DFT results

r2SCAN+rVV10 run on Ba2PaAs3 [C2/m] finished: electron effective mass for density of states calculations = 0.85 m0, N_C (300 K) = 2e+19 cm⁻³, energy of the next conduction band above the lowest one = 0.21 eV, m_h = 1.4 m0, valence-band density-of-states effective mass = 2.6 m0, N_v at 300 K = 1.1e+20 cm⁻³
DFT (r2SCAN) run on tetragonal Ni4Ca2GeSi3 [No. 115] finished: spectral extent of optical hyperbolicity = 0.00 eV, mean imaginary part of the interband dielectric function from 800 to 2500 nm = 40
DFT (r2SCAN) run on cubic Ga2LaCa [No. 225] finished: ratio of absorption cross-section to particle volume for a small sphere suspended in water at wavelengths of 400 to 700 nm = 14 μm²/μm³, ratio of absorption cross-section to particle volume for a small sphere suspended in water at wavelengths of 700 to 1350 nm = 6.1 μm²/μm³
r2SCAN+rVV10 run on monoclinic Sn2SrRb2S4 [No. 12] finished: effective electron mass in the b direction = 0.19 m0, m_e* at 2° from the ab-plane normal = 0.69 m0, electron effective mass along a direction 2° from [100] = 3.0 m0
DFT (r2SCAN) run on monoclinic RhCoSe4 [No. 14] finished: Co magnetic moment = 1.65 μ_B, Rh magnetic moment = 0.16 μ_B
DFT (r2SCAN) run on tetragonal RhFeLa2Si2 [No. 115] finished: net magnetization = 0.0 Bohr magnetons per atom
r2SCAN+rVV10 run on monoclinic C9H15NO7 [No. 4] finished: ΔH_f = -0.4 eV atom⁻¹
DFT (r2SCAN) run on CaAlGe [Pnma] finished: density of electronic states at ε_F = 0.31 per eV per atom
r2SCAN+rVV10 run on monoclinic NpCu2K2Te4 [No. 12], 237Np Mössbauer spectrum finished: δ_IS (Np, rel. to NpAl2) = 8 mm/s
DFT (r2SCAN) run on YSc3S4 [Cmmm] finished: K_0 = 104 GPa
hybrid DFT (HSE06) run on monoclinic TeSe5 [No. 5] finished: calculated min. direct gap = 1.50 eV, calculated E_gap with SO coupling = 1.32 eV, calculated smallest same-k valence-to-conduction gap with SOC = 1.36 eV
DFT (r2SCAN) run on tetragonal NiCeB4 [No. 139] finished: elastic constant C11 = 391 GPa, elastic constant C12 = 112 GPa, elastic constant C13 = 75.1 GPa, elastic constant C33 = 473 GPa, elastic constant C44 = 143 GPa, elastic constant C66 = 166 GPa
hybrid DFT (HSE06) run on orthorhombic SrGe6N8 [No. 44] finished: calculated min. direct gap = 4.54 eV, calculated E_gap with SO coupling = 4.18 eV
DFT (r2SCAN) run on monoclinic Ce2NaK3S6 [No. 12] finished: r2SCAN band gap before spin-orbit correction = 1.56 eV
DFT (r2SCAN) run on rhombohedral AlZn2Pd4Ca [No. 166] finished: density of electronic states at ε_F = 0.42 per eV per atom
DFT (r2SCAN) run on monoclinic AuSc4AsTe2 [No. 10] finished: number of electrons in occupied 4p states per As atom = 4.1, As 4p-band center vs. E_F (occupied states) = -3.20 eV, number of electrons in occupied 5s states per Te atom = 1.7, Te 5s-band center vs. E_F (occupied states) = -12.30 eV, number of electrons in occupied 5p states per Te atom = 4.7, Te 5p-band center vs. E_F (occupied states) = -3.88 eV